DFT-PBE predicts that PtCoAl4 (space group I422, No. 97) has a cell volume per atom of 15 Å^3/atom.